| Formula | Space group | Theory | Remark | Result |
|---|---|---|---|---|
| Mg5LaGe2 | Immm | r²SCAN | metallic, and in good metals electrons carry most of the heat | bulk over shear modulus 1.49; longitudinal sound speed 5.24 km/s; transverse sound speed 3.12 km/s; mean sound speed 3.45 km/s; Debye temperature 363 K; minimum lattice thermal conductivity 0.80 W/(m K) |
| Mn6CN2 | P-31m | r²SCAN | - | net magnetic moment 0.00 μB/atom |